Computed values

With r2SCAN+rVV10, we obtain for tetrakis(dimethylamido)hafnium adsorbed on a full inhibitor layer of (dimethylamino)trimethylsilane (bound by SiMe3(NMe2) + H* → SiC3H9* + C2H7N; 2.5 per nm²), less one molecule per cell, on disordered RuO₂ adlayer on Ru(0001) with surface OH coverage of 3.8 per nm² (model of native RuOx on Ru) (surface cell area 1.57 nm²) (remark: one patch of a glass that a learned potential made) a minimum molecule–inhibitor H–H distance of 2.18 Å, a z(Hf, precursor) − z(top heavy atom, undisturbed layer) of 1.5 Å and a sum of the Bader net atomic charges over the adsorbed molecule of 0.36 e. With r2SCAN+rVV10, we obtain for monolayer MoS₂ with 5.7 S per nm² replaced by Cl (1.40 nm² supercell) (remark: a rebuilt layer, which a real surface needn't reach; from a provisional projection) a back-bond strength as mean ICOHP before modification, Mo–S bonds that stay intact at surface Mo bonding to 1 added Cl of -3.46 eV and a final-state average ICOHP of the unbroken back bonds to S of surface Mo atoms having 1 added Cl neighbors of -3.42 eV. With r2SCAN+rVV10//rev-vdW-DF2, we obtain for the reaction Zn(C2H5)* → Zn* + C2H5* on Mo(110) (remark: the same calculation in rev-vdW-DF2 missed its lab check) an activation energy from the adsorbed reactant of 0.13 eV. Calculations on an isolated neutral Ga–Ga atom pair (lowest electronic state found, classical scattering, repulsive part of the potential, vs. center-of-mass energy) with scalar-relativistic LDA (remark: not checked against measurements) yield a σm at 100 eV of 3.62 Å², a σm at 300 eV of 2.32 Å², a σm at 1000 eV of 1.27 Å² and a σm at 3000 eV of 0.644 Å². With HSE06 on r2SCAN geometries, we obtain for a Zn atom (bonded to 5 O; to 4 O without the defect; 2.57 Å from the defect) at interstitial H (charge +1; as a hydroxyl; nearest metals Zn at 2.4 Å, Zn at 2.5 Å, Zn at 2.6 Å, Zn at 2.6 Å and Zn at 2.7 Å) in amorphous In-Zn mixed oxide with a molar In-to-Zn ratio of 1:5 (remark: such values missed their lab check; a learned potential made the glass; includes a lasting rearrangement of the glass) a ⁶⁷Zn NQCC (C_Q) of -13.4 MHz. With PBE0-D3(BJ)/SMD//B3LYP-D4 with 12 explicit outer waters, we obtain for the complexation reaction [CuF₂(H₂O)₄] + F⁻ ⇌ [CuF₃(H₂O)₃]⁻ + H₂O in aqueous solution (remark: the same calculation in ωB97M-V/SMD missed its lab check; the method's mean absolute error on like measurements is 2.2 log units; a structure keeps a stray imaginary mode) a decadic logarithm of the complexation constant at 25 °C of -0.8. With r2SCAN ΔSCF on r2SCAN+rVV10 geometries, we obtain for an S atom (in ClOS; bonded to O and Cl, and to O of the surface; accepting an H bond from O) of reacted SOCl2 (split into ClO2S (with O from the slab, on Hf) and Cl (on Hf)) on a-HfO₂ with OH coverage of 6.7 nm⁻² (surface coverage 0.84 nm⁻²) (remark: not checked against measurements; one small patch, and a learned potential made the glass; other products may be lower) an initial-state part of the S 2p3/2 shift (relative to S bonded to O and 2 Cl in gaseous SOCl2) of -1.53 eV. With r²SCAN, we obtain for a-In-Ga-Zn-O (In:Ga:Zn = 2:2:1) containing an H_i defect (Zn–H–In bridge in charge state -1, Zn–H 1.59 Å, H–In 2.30 Å, min. H···O separation 2.52 Å) (remark: a learned potential made the glass; this method's wavenumbers just missed their lab check) a wavenumber of the stiffest harmonic H mode of 1610 1/cm and a Bader charge of H of -0.42 e. Calculations on Y_Hf–V_O complex at the 180° (010) domain wall in orthorhombic Pca2_1 HfO₂ (same tetragonal distortion in both domains, no polar-layer offset, q = +1, complex at nonpolar parent coordinates (0, 0, 0) and (0.25, -0.25, -0.25), 3-coordinate O site, 53 Å² of DW per complex, DW motion without O leaving its cation tetrahedron) with LDA on r2SCAN+rVV10 geometries (remark: not checked against measurements) yield a DW migration barrier, defect-free, same wall area of 0.191 eV. Calculations on the breaking of the Ge-Ge bond by HF in aqueous solution (SiGe modeled as the cluster Ge(GeH₃)(SiH₃)(OH)-GeH₃) (3 additional explicit water molecules, 1 M etchant, direct pathway without adduct formation) with ωB97M-V/SMD//B3LYP-D4 (remark: this method missed its lab check) yield a ΔG of the reactant complex vs. separated reactants (25 °C) of 18.0 kJ/mol, a transition-state free energy relative to infinitely separated reactants at 25 °C (Ge–F bond forms as Ge–Ge bond breaks, with 2 H transfers) of 131.5 kJ/mol and a relative Gibbs energy of the post-reaction complex (25 °C, separated reactants as zero) of 4.0 kJ/mol. Calculations on Ni5P2 (P63cm) with rev-vdW-DF2 (remark: has imaginary modes) yield a mean atomic volume of 10.8 A^3/atom. Calculations on Ca,Mo co-doped antipolar orthorhombic Pbca ZrO₂ with 3.12% Ca and 3.12% Mo on the cation sites (σ = 0, single SQS configuration, Zr₃₀CaMoO₆₄) with LDA (remark: not checked against measurements) yield a relative energy with respect to the ferroelectric Pca2_1 phase of -14.6 meV per formula unit.